First-principles data

[DD-r2SCAN] monoclinic hafnium oxide, interstitial Fe atom (Fe_i), ground-state structure at each charge state q (remark: the supercell may bias an open shell's anisotropy; not checked against measurements): slope of the formation energy with tensile biaxial strain in the (001) plane (charge +1, Fermi level at the valence band top) = -103 meV/%, slope of the formation energy with tensile strain under uniaxial stress along [100] (charge +1, Fermi level at the valence band top) = -30 meV/%